First-principles data

r2SCAN+rVV10 run on Sb_6 cluster on H-terminated 4H-SiC(0001) (one H per top-layer Si atom), most favorable adsorption geometry found, cluster unreacted with the surface (remark: this method missed its lab check; rests on an intact structure that is metastable against reacting with the surface) finished: Eb/n relative to isolated adatoms (positive = attractive) = 2.18 eV, dissociation energy for loss of one atom as an isolated adatom = 2.68 eV